DFT results

[RPBE ΔSCF on r2SCAN+rVV10 geometries] clean W(110) surface, surface W atom (bonded to 10 W, and to F and C of the adsorbate; 0.1 Å above the adsorbate-free surface's top heavy atom) beside reacted CF2 (split into CF (on W) and F (on W)), 0.88 nm⁻² coverage (remark: its lab check passed, but had no case like this; other products may be lower): W 4f7/2 binding energy (referenced to the Fermi level, calibrated to one measured line) = 31.49 eV, W 4f7/2 BE shift from the substrate signal = 0.10 eV